First-principles data

* PdPt3In4 in Im-3m: HISS+SOC calculated band gap Eg 0.00 eV
* SnZn2SeS2 in C2/m: HSEsol+SOC calculated band gap Eg 0.79 eV